When ordered Cd0.4Zn0.6Te in R3m is calculated with DFT (PBEsol), the calculated largest gap near E_F is 0.772 eV and the calculated E_gap (HOMO-LUMO) is 0.772 eV. As measured, Cd0.4Zn0.6Te (alloy, zincblende, F-43m) has an optical gap of 1.7 eV (film, direct, thermally evaporated, annealed at 400 C in Ar, UV-VIS-NIR spectroscopy).
We ran r2SCAN meta-GGA on BiK3O9Ta2 in P-3m1 and found that its calculated largest gap near E_F is 1.837 eV and its calculated E_gap (HOMO-LUMO) is 1.837 eV.
When the Bi_Ti defect in B2O6SnTi in R-3 (1 out of 4) is calculated with r2SCAN meta-GGA (remark: doubtful: the cells may differ in a second way, such as a distortion that only some of them made, so their differences needn't come from the stated change), the calculated largest gap near E_F is 0.948 eV and the calculated E_gap (HOMO-LUMO) is 0.816 eV.
When BiK2Na in P6_3/mmc is calculated with r2SCAN+rVV10, the calculated largest gap near E_F is 0.381 eV and the calculated E_gap (HOMO-LUMO) is 0.381 eV.